Computed values

We ran rev-vdW-DF2 on the decomposition of CH3CHCH2* to CH3CHCH* and H* on the Sc/Si-terminated (010) surface of ScSi indexed with c < a < b (remark: this method missed its lab check) and found that its energy barrier for the surface reaction from the adsorbed initial state is 0.83 eV and its apparent activation barrier, referenced to the gas-phase reactant is 0.02 eV.

When the etch step (*O)2SiF2 + CF3(g) → (*O)SiF2• + *OCF3 (CF3• breaking the Si-O back bond, from the O side; once the site has reacted with 1 HF) on amorphous-phase SiO2, θ(F) = 4.1 nm⁻² (initial first coordination shell of one Si: F at 1.56, 1.57 Å and O at 1.60, 1.60 Å, in-plane cell area 1.45 nm²) is calculated with transition-state theory on rev-vdW-DF2//r2SCAN+rVV10 (remark: r2SCAN+rVV10 missed its lab check on barriers; a structure isn't fully relaxed; one patch of a glass that a learned potential made; one site of one small amorphous model; semilocal DFT tends to lower or remove radicals' barriers; the surface is metastable, as it has a lower form), the log10 of the pseudo-first-order rate constant in s⁻¹ per free site, from the gas at 1 Torr and 25 °C is -50.0, the log10 of the pseudo-first-order rate constant in s⁻¹ per free site, from the gas at 1 Torr and 250 °C is -27.8 and the log10 of the pseudo-first-order rate constant in s⁻¹ per free site, from the gas at 1 Torr and 600 °C is -15.9.

We ran RPBE on r2SCAN+rVV10 geometries on the Zr/o-HfO2/Zr stack in short circuit ((001)-oriented Pca2_1 film, (0001)-oriented metal) (t = 8 cation layers, hcp Zr strained to film, monodomain, abrupt interfaces, P = 0 for cubic fluorite) (remark: not checked against measurements; the electrode is strained by up to 7.1%; an electrode reconstructed) and found that its out-of-plane electric field E_film (negative if opposed to the polarization P) is 1.4 MV/cm.

When a gain peak (mostly the umbrella of CH3 bonded to C) in the infrared difference spectrum (after less before, reacting groups only, field normal to the surface, 20 cm-1 line width) of the step N-H* + Hf(NEtMe)4 → N-Hf(NEtMe)3* + HNEtMe on Si(100)-2×1 saturated with one NH2 and one H per dimer (NH2 groups aligned on one side of the row) (lateral cell size 1.2 nm²) is calculated with r2SCAN+rVV10 (remark: the product may have lower forms), the harmonic vibrational wavenumber ν̃ is 1375 1/cm.